Simulation summary

Compound  Space group  Theory  Result
YPt4Ga2  P42/mnm  r²SCAN  nearest neighbours (Pt–Ga) 2.48 Å; nearest neighbours (Y–Ga) 3.04 Å
lead carbodiimide  Pnma, orthorhombic  r²SCAN+rVV10  gap slope with pressure -24.5 meV/GPa; calculated gap slope with log volume 0.94 eV; calculated least direct gap slope with log volume -0.33 eV; hydrostatic bulk modulus 38.3 GPa
iron diboride  Pnma, orthorhombic  r²SCAN  electron density of states mass 2.1 m_e; effective density of conduction states at 300 K 7.7e+19 per cm³; distance to the next conduction band 0.00 eV; hole mass 0.94 m_e; hole density of states mass 1.4 m_e; effective density of valence states at 300 K 4.3e+19 per cm³
Y3ScAl8  R3m  r²SCAN  mean Bader basin volume (Y) 16.9 Å³; mean Bader basin volume (Sc) 13.5 Å³; mean Bader basin volume (Al) 21.4 Å³
Au1 Pd2 Pt1 Sc4  R-3m, rhombohedral  r²SCAN  electrons per atom (filled shells, Sc 3d) 1.8; band centre from the Fermi level (filled shells, Sc 3d) -2.59 eV; electrons per atom (filled shells, Pd 4d) 9.3; band centre from the Fermi level (filled shells, Pd 4d) -3.54 eV; electrons per atom (filled shells, Pt 5d) 9.0; band centre from the Fermi level (filled shells, Pt 5d) -3.95 eV
PtAuSb  C2/m  r²SCAN  volume 19.6 Å³ per atom
F6 Gd1 Rb2  P-62m, hexagonal  r²SCAN  site moments (Gd) 6.87 μB
Br1 S1 V1  P2_1/m, monoclinic  r²SCAN+rVV10  quadrupole coupling size (S) 5.58 MHz; highest NQR line (S) 2.81 MHz; field gradient Vzz (Br) 7.22 ×10²¹ V/m²; field gradient's asymmetry (Br) 0.34; quadrupole coupling size (Br) 53.9 MHz; highest NQR line (Br) 27.5 MHz